First-principles data

Crystal	Symmetry	System	Functional	Remark	Result
ZrHg$_{3}$	Pm$\bar{3}$m, #221	DFT-r2SCAN optimised crystal structure	r²SCAN	the lattice has imaginary phonons at 295 K in one or more functionals	mean Fermi velocity v$_{F}$ 5.23 ×10⁵ m/s
H2 adsorbed on bare C54-TiSi2(001)	-	coverage 0.64 per nm², intact	optB88-vdW	not checked against measurements; the thin slab distorts; the surface is metastable, as it has a lower form	E$_{slab}$+ads − E$_{slab}$ − E$_{ads}$,free -0.37 eV
RuAl	Pm$\bar{3}$m, #221	freestanding 0.75 nm (100) film, 5 atomic planes, Al termination on each side, ordered F adsorption on the top surface at 5.6 atoms nm⁻², [011] transport at 300 K	PBEsol on rescaled r2SCAN geometries	not checked against measurements	ballistic electrical conductance per unit transverse length 6.01 G₀/nm; ballistic conductance normalised to cross-sectional area 0.626 ×10¹⁵ S/m²; area-normalized ballistic conductance relative to bulk 0.457; CRTA conductivity divided by the bulk value at identical τ 0.451; ballistic conductance normalised by that of the bare film for the same transport direction 1.29
amorphous SiO2 of low density	-	reaction Si-O + H2O → Si-OH + H-O of one molecule with one Si-O bond, at one 1.63 Å bond picked for a low transition state and for a low product, with the attacked Si bonded to 4 O, and the leaving O to 2 Si at an angle of 160° to the bond	PBE0-D3(BJ) on r2SCAN+rVV10 geometries	the glass is a bond-switching model	calculated band gap at Γ of the host cell before the molecule is added 8.24 eV; calculated E$_{g}$(Γ) of the cell in the reactant complex 7.82 eV; calculated Γ-point band gap of the cell at the transition state 7.97 eV; calculated band gap E$_{g}$ of the simulation cell (Γ point, product) 8.12 eV
an O vacancy near the interface of amorphous Al2O3 on amorphous InGa3Zn2O8	-	0.4 Å into the amorphous Al2O3 from interface 2, at a site bonded to 2 Al + 1 Ga + 1 In	HISS	one site in one model; a nearby site is lower; a lower state of another sort isn't counted; includes a wider rearrangement of the stack; not converged with the cell's size; a lower structure may be missing; the same calculation in HSE06 missed its lab check	defect effective U parameter centered on charge state +1 -2.20 eV
amorphous-phase Hf$_{2}$Si$_{2}$O$_{5}$N$_{2}$	-	reaction Si-N + NH3 → Si-NH2 + H-N of one molecule with one Si-N bond, at one 1.7 Å bond picked as typical, with the attacked Si bonded to 2 O and 2 N, and the leaving N to 3 Si at angles of 122° and 123° to the bond, in the product	r2SCAN+rVV10	a learned potential made the glass; other bonds change too; the attacked bond doesn't fully break	Bader charge on the attacked Si atom 3.14 e; atoms-in-molecules (AIM) net charge of the leaving nitrogen -2.04 e; AIM charge on the nitrogen atom from the reactant molecule -1.54 e; Bader charge of the transferred hydrogen 0.48 e
gaseous MoCl2Br3	-	name: tribromodichloromolybdenum	ωB97M-V//ωB97X-D3(BJ)	a ground state's spin is unsure	energy change of the cation on relaxation from the neutral geometry -0.11 eV
(2×2)-O_hcp/Ru(0001) at θ_O = 0.25	-	C atom (in C2H5Zn; bonded to 2 H, C and Zn) of the adsorbed product of the step ZnEt2 → ZnEt* + Et*, adsorbed at a surface density of 0.99 × 10¹⁴ per cm²	RPBE ΔSCF on r2SCAN+rVV10 geometries	its lab check passed, but had no case like this; the product may have lower forms	C 1s core-electron binding energy (CEBE) from E$_{F}$ on a scale anchored to one measured line 283.30 eV
bare NiSi(010), in the setting Pnma, whose b is the shortest axis	-	surface Si atom (bonded to H, 4 Ni and Si; 0.1 Å above the adsorbate-free surface's top heavy atom) beside reacted B2H6 (split into B2H5 (on Ni and Si) and H (on Si)), coverage 0.89 per nm²	r2SCAN on r2SCAN+rVV10 geometries	the thin slab distorts; the surface is metastable, as it has a lower form; other products may be lower	Si Bader charge (ground state) 0.84 e; Bader atomic charge q(Si) in the core-hole final state, hole charge counted -0.07 e
decomposition of adsorbed MoCl to Mo and Cl adatoms on Mo(321) precovered with 16.2 × 10¹⁴ Si atoms/cm²	-	A = 1.11 nm²	rev-vdW-DF2	this method missed its lab check on clean surfaces' barriers; the surface itself rearranges; the layer rearranges into a higher form than its reference, and a lower one may exist	activation barrier for the back reaction starting from separately adsorbed products 0.44 eV
zircon (ZrSiO$_{4}$)	-	Zr monovacancy, charge -4, atom: Si with 4 O at 1.58 to 1.66 Å, 3.0 Å from the defect	r2SCAN ΔSCF	such values missed their lab check; the frozen core may make Si's shifts 10 to 20% too large	Si 2p core-level binding energy shift from the defect-free crystal -1.50 eV; Si 2p initial-state CLS vs. defect-free bulk -1.50 eV; final-state term of the Si 2p CLS (referenced to the defect-free bulk) 0.00 eV
gaseous GeCl2(OtBu)	-	name: (tert-butoxo)dichlorogermanium	PBE0-D3(BJ)//ωB97X-D3(BJ)	not checked against measurements; the ion is at best metastable	adiabatic IE 7.72 eV
gaseous CoCp(CO)(NH3)	-	name: ammine(carbonyl)(cyclopentadienyl)cobalt	ωB97X-D3(BJ)	a ground state's spin is unsure	ZPVE 3.510 eV
LaPdP	P6$_{3}$/mmc, #194	DFT-r2SCAN optimised crystal structure	r2SCAN+SOC	-	ρλ along the a axis at constant λ 53.2 ×10⁻¹⁶ Ω m²; resistivity–mean free path product for transport along c, constant-λ approximation 156 ×10⁻¹⁶ Ω m²; resistivity times electron mean free path (same λ for all states, from the directional mean of the conductivity) 68.2 ×10⁻¹⁶ Ω m²
Si dangling bond (three O back bonds) near the interface of SiO$_{2}$ with the polar faces of 4H-SiC	-	4.6 Å into the amorphous SiO2 from interface 1, the Si face, (0001), of 4H-SiC against SiO2, total charge 0, reaction: Si• + H2 → Si-H + H	HSE06 + transition-state theory with a kT/h prefactor	one path at one site in one model; this method missed its lab check	log10 of the zero-point-energy-corrected forward reaction frequency in Hz (s⁻¹) at 125 °C 8.5; log10 of the zero-point-energy-corrected forward reaction frequency in Hz (s⁻¹) at 400 °C 10.5
surface reaction CH$_{3}$NH_ads → CH$_{2}$NH_ads + H_ads on single-crystal Rh(111)	-	-	harmonic transition-state theory on RPBE//rev-vdW-DF2	-	log10(k$_{1}$/s⁻¹), forward step, T = 200 °C 6.1; log10(k$_{1}$/s⁻¹), forward step, T = 300 °C 7.3; log10(k$_{1}$/s⁻¹), forward step, T = 400 °C 8.1; lg(k$_{rev}$/s⁻¹) at 300 °C, site-normalised, unit coverages 7.0
fourth transition state in the aqueous oxidation of the Ge-Si bond of Ge(OH)3-SiH3 (a cluster model of SiGe) by HO2⁻	-	3 further explicit waters, etchant at 1 mol/L, multistep oxidation; at this point: Si-O breaks and H transfer	B3LYP-D4/C-PCM	-	Ge–Si distance to the leaving group 4.839 angstrom; absolute value of the imaginary frequency 541 cm^-1
gas-phase reaction CH3CH2NHCH3 → CH3NHCH2 + CH3	-	-	CCSD(T)//PBE0-D3(BJ)	-	Δ$_{r}$H(298 K) 341.5 kJ/mol
elementary step SiI$_{3}$* → SiI$_{2}$* + I* on the Si-terminated (210) surface of TiSi (cell with b < c < a)	-	-	harmonic transition-state theory on optB88-vdW//rev-vdW-DF2	the same calculation in rev-vdW-DF2 missed its lab check on barriers; a bond is so stretched that an adsorbate may be little more than its pieces; further bonds break past the saddle	lg(k$_{rev}$/s⁻¹) at 300 °C, site-normalised, unit coverages 9.7
bare a-InGaZnO$_{4}$	-	S atom (in SH; bonded to H, and to 2 Zn of the surface) of reacted H2S (split into SH (on Zn) and H (on O)), adsorbed at a surface density of 0.86 × 10¹⁴ per cm²	r2SCAN ΔSCF on r2SCAN+rVV10 geometries	not checked against measurements; one small patch, and a learned potential made the glass; other products may be lower	ΔE$_{B}$(S 2p3/2) relative to S bound to 2 H in H$_{2}$S(g) -1.57 eV; initial-state contribution to the sulfur 2p3/2 chemical shift from sulfur with 2 bonded hydrogen neighbours in H$_{2}$S vapour 0.83 eV; core-hole screening part of the S 2p3/2 CLS relative to S coordinated to 2 H in an isolated H$_{2}$S molecule -2.40 eV
gaseous MgI(OH)	-	name: hydroxoiodomagnesium	ωB97M-V//ωB97X-D3(BJ)	-	energy change of the cation on relaxation from the neutral geometry -0.22 eV; anion relaxation energy (E$_{relaxed}$ − E$_{neutral}$ geometry) -0.54 eV
gas-phase ion-pair formation e⁻ + AsHMe2 → AsMe2⁺ + H⁻ + e⁻	-	-	ωB97M-V//ωB97X-D3(BJ)	not checked against measurements	0 K thermochemical threshold energy 10.03 eV
Ni(111) with adsorbed CH$_{2}$NH$_{2}$	-	-	RPBE//rev-vdW-DF2	the same calculation in rev-vdW-DF2 missed its lab check	ΔE$_{form}$ with CH$_{4}$, NH$_{3}$ and H$_{2}$ gases as the energy reference 1.46 eV
YAG (Y$_{3}$Al$_{5}$O$_{12}$)	-	Ta substituting for Al, Wyckoff 16a site, 6-fold coordinated by O, mean neighbour distance 1.92 Å	DD-RSH-CAM	-	PL band width W(300 K) for hole capture by the +1 state 0.81 eV